First-principles data

[DFT (PBE)] GdGa2AlO6 in Cm, No. 8: conduction-band effective mass = 0.30 m_e
[DFT (PBEsol)] SnGeSi2O8 in Imm2, No. 44: conduction-band effective mass = 0.30 m_e
[DFT (PBE)] ZrSi5N8 in Pm, No. 6: conduction-band effective mass = 1.09 m_e
[WC] tetragonal lanthanum oxychloride: conduction-band effective mass = 0.84 m_e
[DFT (PBEsol)] YScTa2O8 in P2, -0.8% biaxial strain in the (001) plane (remark: doubtful): conduction-band effective mass = 1.61 m_e
[PW91] lithium hexafluorostannate (Li2SnF6) in P-31m, No. 162, under uniaxial strain of +1% in the [11-20] direction: conduction-band effective mass = 0.82 m_e
[PBE+D3(BJ)] ordered HfS1.2Se0.8 in Cm, No. 8, under biaxial strain of -1% in the (001) plane (remark: doubtful): conduction-band effective mass = 0.47 m_e
[DFT (PBE)] Sr2PbTiO6 in Amm2, No. 38 (remark: doubtful): conduction-band effective mass = 0.73 m_e
[DFT-LDA] SnZnO2 in P4mm: conduction-band effective mass = 0.51 m_e
[DFT (PBE)] Zr2Co2PSb in R3m, No. 160: conduction-band effective mass = 2.17 m_e
[DFT-LDA] antimony sulfoiodide (SbSI) in Pnma, No. 62, uniaxial ε_[001] = +2.25%, ε⊥ = 0: conduction-band effective mass = 0.30 m_e
[PBE+D3(BJ)] AlCl3 in C2/m, -2.4% biaxial strain in the (001) plane: conduction-band effective mass = 0.96 m_e